Al_S point defect in suspended monolayer 2H-WS₂ by DFT-HSE06 (remark: such sites, shapes and spins missed their lab check) → separation between the Al atom and its closest neighbour, W, for q = -1 2.64 Å, Bader charge on Al (q = -1) 1.09 e, net spin magnetic moment (q = -2) 1 μ_B, separation between the Al atom and its closest neighbour, W, for q = -2 2.62 Å, Bader charge on Al (q = -2) 1.18 e